DFT results

PBEsol (partly with r2SCAN force constants) + T-matrix and Boltzmann transport gives Ru substituting for B (RuB) in c-BAs (defects of charge +1 at 1 × 10²⁰ cm⁻³, no scattering by free electrons or holes) (remark: the same calculation in r2SCAN missed its lab check on dopants that give free carriers; from a small supercell, whose images affect the defect strongly) a drop in κ_lat at room temperature of 88 % and a defect-induced thermal resistivity at room temperature of 5.8 m K/kW. DFT (r2SCAN) gives a Ga atom (neighbours O at 1.89, 1.92 and 2.02 Å; H at 1.53 Å; nearest metal In at 3.04 Å; 1.53 Å from the defect) at interstitial H (charge -1; as H on metal; nearest metals Ga at 1.5 Å, Ga at 2.8 Å, Zn at 3.0 Å, Ga at 3.1 Å and Zn at 3.7 Å) in low-density a-InGaZnO4 (ρ = 5.24 g/cm³) (remark: not checked against measurements; a learned potential made the glass; usually not the lowest form at this charge; without the cell's charged background, about 0.2 eV higher per unit of positive charge; with the core hole its sign may differ) an initial-state Ga 1s binding energy relative to the average for gallium in the defect-free film of 0.27 eV and a ΔEB(Ga 1s, initial state) with respect to the same site in the defect-free cell of -0.12 eV.